Computed values

rev-vdW-DF2 run on TiCl4 on clean Ta(110), coverage 0.81 × 10¹⁴ cm⁻², molecular state finished: shortest bond from adsorbate Ti to surface Ta = 2.64 Å